Simulation summary

Crystal & Space group & Theory & Result \\
\hline
tetragonal Hg$_{2}$SnGeAs$_{4}$ & I$\bar{4}$ & r²SCAN+rVV10 & As 4p partial density of states at the Fermi level per eV per As atom 0.007 \\
rhombohedral Cs$_{2}$Cu$_{3}$SnF$_{12}$ & R$\bar{3}$m & r2SCAN & E$_{hull}$ 0.0 meV/atom; E$_{coh}$ 3.92 eV atom⁻¹; density 4.48 g/cc; formation energy E$_{f}$ calculated with spin–orbit coupling (SOC) -2.424 eV atom⁻¹ \\
tetragonal MgTi & P4/nmm & r2SCAN & ρλ figure of merit along the worst transport axis 46.5 ×10⁻¹⁶ Ω m² \\
orthorhombic La$_{2}$AgInSe$_{5}$ & Pnma & HSE06 & calculated smallest direct band-gap energy E$_{g}$,dir 1.63 eV; calculated electronic band gap E$_{g}$ with SOC included 1.47 eV \\